formula, symmetry, case, method, result
La3Y2AlO9, "P3m1, no. 156", same cell size and shape as La3Y2ScO9, HSE06 hybrid DFT, mean distance to the nearest neighbour 2.258 Å; mean distance from the Al site to its 4 nearest neighbours 2.086 Å
ZnCdGe2P2As2, "C2, no. 5", shear strain of +4.5% between the [010] and [100] directions, HSE06 hybrid DFT, mean distance to the nearest neighbour 2.395 Å; shortest distance from Zn to its first shell of neighbours 2.406 Å; longest distance from Zn to its first shell of neighbours 2.485 Å
In3Se4, R-3m, "-3.6% uniaxial strain along [1-100], other dimensions held", r2SCAN+D3(BJ), mean distance to the nearest neighbour 2.688 Å; shortest distance from In to its first shell of neighbours 2.617 Å; longest distance from In to its first shell of neighbours 2.816 Å
GeSb2S4, "R3m, no. 160", "(0001) in-plane biaxial strain of +1.6%, no out-of-plane cell relaxation", rev-vdW-DF2, mean distance to the nearest neighbour 2.678 Å; shortest distance from S to its first shell of neighbours 2.548 Å; longest distance from S to its first shell of neighbours 2.933 Å